Computed values

Calculations on MgNa2SiTe4 (space group I-42m, no. 121) (with the lattice vectors of Na2MgSiSe4) with DFT-HSE06 yield a calculated band gap of 1.08 eV. With DFT-r2SCAN, we obtain for CsH2SI (space group Pmma) a mean electronic relative permittivity of 2.580 and a long-wavelength refractive index (mean over directions) of 1.606.